DFT results

[ωB97X-D3(BJ)] gaseous AsH2Br⁺, doublet, cation of: bromoarsine: zero point energy (ZPE) = 0.446 eV
[ωB97X-D3(BJ)] gaseous SnMe3(OH), name: hydroxotrimethyltin: zero point energy (ZPE) = 3.301 eV
[ωB97X-D3(BJ)] gaseous MoCl2I, name: dichloroiodomolybdenum: zero point energy (ZPE) = 0.084 eV
[ωB97X-D3(BJ)] gaseous SbCl3(PH3), name: trichloro(phosphine)antimony: zero point energy (ZPE) = 0.810 eV, lowest harmonic frequency = 29 1/cm, highest vibrational frequency in the harmonic approximation = 2506 1/cm
[ωB97X-D3(BJ)] gaseous AlH3(SMe2)⁻, doublet, in loosely held pieces, anion of: (dimethyl sulfide)trihydridoaluminium: zero point energy (ZPE) = 2.439 eV
[ωB97X-D3(BJ)] gaseous OsF5, name: osmium pentafluoride: zero point energy (ZPE) = 0.304 eV, lowest harmonic frequency = 112 1/cm, highest vibrational frequency in the harmonic approximation = 764 1/cm
[ωB97X-D3(BJ)] gaseous AlF2, name: aluminium difluoride: zero point energy (ZPE) = 0.117 eV
[ωB97X-D3(BJ)] gaseous SiCl2(SMe)⁻, singlet, anion of: dichloro(methanethiolato)silicon: zero point energy (ZPE) = 1.155 eV, lowest harmonic frequency = 73 1/cm, highest vibrational frequency in the harmonic approximation = 3161 1/cm
[ωB97X-D3(BJ)] gaseous ReCl2, name: rhenium dichloride: zero point energy (ZPE) = 0.055 eV
[ωB97X-D3(BJ)] gaseous Ir(hfac)(CO)2⁻, doublet, anion of: dicarbonyl(hexafluoroacetylacetonato)iridium: zero point energy (ZPE) = 2.267 eV
[ωB97X-D3(BJ)] gaseous TaCl4(OtBu)⁻, doublet, anion of: (tert-butoxo)tetrachlorotantalum: zero point energy (ZPE) = 3.561 eV
[ωB97X-D3(BJ)] gaseous AlCl2(OCH2CF3)⁻, doublet, anion of: dichloro(2,2,2-trifluoroethoxo)aluminium: zero point energy (ZPE) = 1.370 eV
[ωB97X-D3(BJ)] gaseous HCOCl⁻, doublet, in loosely held pieces, anion of: formyl chloride: zero point energy (ZPE) = 0.390 eV
[ωB97X-D3(BJ)] gaseous GeH3(SMe)⁺, doublet, cation of: (methanethiolato)germane: zero point energy (ZPE) = 1.685 eV
[ωB97X-D3(BJ)] gaseous WO2(NH2), name: amidodioxotungsten: zero point energy (ZPE) = 0.863 eV, lowest harmonic frequency = 101 1/cm, highest vibrational frequency in the harmonic approximation = 3666 1/cm
[ωB97X-D3(BJ)] gaseous BF2(OH2)⁻, singlet, in loosely held pieces, anion of: aquadifluoroboron: zero point energy (ZPE) = 0.794 eV, lowest harmonic frequency = 54 1/cm, highest vibrational frequency in the harmonic approximation = 3882 1/cm
[ωB97X-D3(BJ)] gaseous InMe2(tBu), name: (tert-butyl)dimethylindium: zero point energy (ZPE) = 5.207 eV
[ωB97X-D3(BJ)] gaseous AgH⁺, doublet, cation of: silver monohydride: zero point energy (ZPE) = 0.068 eV, harmonic frequency = 1092 1/cm
[ωB97X-D3(BJ)] gaseous SrBr, name: strontium monobromide: zero point energy (ZPE) = 0.015 eV, harmonic frequency = 242 1/cm
[ωB97X-D3(BJ)] gaseous In(CH2Ph)Cl2⁻, doublet, anion of: (benzyl)dichloroindium: zero point energy (ZPE) = 3.259 eV
[ωB97X-D3(BJ)] gaseous SiMe2(OH)2⁺, doublet, cation of: dihydroxydimethylsilane: zero point energy (ZPE) = 2.725 eV
[ωB97X-D3(BJ)] gaseous TeI3, name: tellurium triiodide: zero point energy (ZPE) = 0.045 eV
[ωB97X-D3(BJ)] gaseous Zr(NH2)2(NMe2)2⁻, doublet, anion of: diamidobis(dimethylamido)zirconium (remark: more diffuse functions might bind the anion more; the ion is at best metastable): zero point energy (ZPE) = 5.651 eV
[ωB97X-D3(BJ)] gaseous Rh(CO)(PF3), name: carbonyl(trifluorophosphine)rhodium: zero point energy (ZPE) = 0.492 eV, lowest harmonic frequency = 29 1/cm, highest vibrational frequency in the harmonic approximation = 2123 1/cm
[ωB97X-D3(BJ)] gaseous InH(OH)2, name: hydridodihydroxoindium: zero point energy (ZPE) = 0.885 eV, lowest harmonic frequency = 140 1/cm, highest vibrational frequency in the harmonic approximation = 3909 1/cm
[ωB97X-D3(BJ)] gaseous AgCl(NH3)⁻, doublet, in loosely held pieces, anion of: amminechlorosilver: zero point energy (ZPE) = 0.996 eV, lowest harmonic frequency = 45 1/cm, highest vibrational frequency in the harmonic approximation = 3594 1/cm
[ωB97X-D3(BJ)] gaseous SiF3(OCH2CF3)⁺, doublet, cation of: trifluoro(2,2,2-trifluoroethoxy)silane: zero point energy (ZPE) = 1.534 eV
[ωB97X-D3(BJ)] gaseous AlH2(SiMe3)⁻, doublet, anion of: dihydrido(trimethylsilyl)aluminium: zero point energy (ZPE) = 3.340 eV
[ωB97X-D3(BJ)] gaseous TaF3, name: tantalum trifluoride: zero point energy (ZPE) = 0.162 eV
[ωB97X-D3(BJ)] gaseous TiOF2⁻, doublet, anion of: difluorooxotitanium: zero point energy (ZPE) = 0.163 eV
[ωB97X-D3(BJ)] gaseous Mo(NtBu)(OH)2⁻, doublet, anion of: (tert-butylimido)dihydroxomolybdenum: zero point energy (ZPE) = 4.107 eV
[ωB97X-D3(BJ)] gaseous ZrOBr⁻, singlet, anion of: bromooxozirconium: zero point energy (ZPE) = 0.081 eV